First-principles data

Ta₁₁TiSn₂Pb₂ (C2) by GGA-PBEsol -> mean density of states in a window of roughly ±0.4 eV centred on EF 1.002 states/eV per atom, formation energy referenced to the F4132 phases of Ti₆SnPb and Ta₆SnPb 4.637 meV atom⁻¹
CePdSb₂ (P4/nmm) by SCAN -> mean density of states in a window of roughly ±0.4 eV centred on EF 1.560 states/eV per atom
TaW₃Mo₄ (Pmmm) by vdW-DF3-opt1 -> mean density of states in a window of roughly ±0.4 eV centred on EF 0.484 states/eV per atom
Zr₂CuTe₄ (I4₁/amd), Zn replacing Cu (Zn_Cu), substituted fraction x = 1/4 by SG4 -> mean density of states in a window of roughly ±0.4 eV centred on EF 0.478 states/eV per atom
Ca3CoIn3Sn2 (P-62m), Cd substituting for Sn, 1 in 6 by HSE -> mean density of states in a window of roughly ±0.4 eV centred on EF 0.338 states/eV per atom
Sr₃In₇Ga₄ (P1̄), Cd replacing In (Cd_In) (5-fold site), substituted fraction x = 1/14 by HISS -> mean density of states in a window of roughly ±0.4 eV centred on EF 0.298 states/eV per atom
V₁₅SiAl₈C₈ (P3m1) by GGA-PBEsol -> mean density of states in a window of roughly ±0.4 eV centred on EF 0.533 states/eV per atom
CaPt₂ZnSi (P4/nmm), neutral Pt vacancy defect (Vac_Pt) (5-fold site), 30 atoms per supercell by GGA-PBEsol -> mean density of states in a window of roughly ±0.4 eV centred on EF 0.484 states/eV per atom